With rev-vdW-DF2, we obtain for NH3* on Rh(111) at an acac precoverage of 1.3 nm⁻² (1.57 nm² cell, acac: acetylacetonate) a shortest N-Rh distance (adsorbate N, surface Rh) of 2.13 Å and a r_max(N–H), adsorbate-internal bonds of 1.03 Å.